O6 Sb1 Y1 Zr1 (P-31m) by MACE-MPA-0 (machine-learned potential) → formation energy -2.80 eV per atom